According to rev-vdW-DF2, the reaction CNH2* → CNH* + H* on Si-terminated Mo5Si3(110) has a N-H distance in the transition state (breaking bond) of 1.57 Å, a magnitude of the transition state's imaginary frequency (rigid slab) of 1109 cm-1, a net Bader charge on the adsorbate in the transition state of -1.42 e and a zero-point correction to the forward barrier of -0.20 eV.
According to rev-vdW-DF2, the surface reaction NH3* → NH2* + H* on CsCl-type RuSi (110), Ru/Si-terminated, carrying 10.3 Si per nm² beforehand (slab cell with a surface area of 0.97 nm²) has a N-H distance in the transition state (breaking bond) of 1.40 Å, a magnitude of the transition state's imaginary frequency (rigid slab) of 1143 cm-1, a net Bader charge on the adsorbate in the transition state of -0.47 e and a zero-point correction to the forward barrier of -0.18 eV.
At the rev-vdW-DF2 level, the surface reaction NH3* + I* ⟶ NH2* + HI* on the Si/Ti-terminated Ti5Si3(0001) slab (remark: the saddle has no imaginary mode on a rigid slab; the program warned about an electronic state; the barrier may be too low, as DFT didn't follow the whole path; a much lower path may exist) shows a N-H distance in the transition state (breaking bond) of 2.06 Å, a H-I distance in the transition state (forming bond) of 1.66 Å, a net Bader charge on the adsorbate in the transition state of -0.71 e and a zero-point correction to the forward barrier of -0.21 eV.